First-principles data

1. MgScAlTe4 (I-4), +0.5% uniaxial strain along [110]: HSE06 volume 34.8 Å^3/atom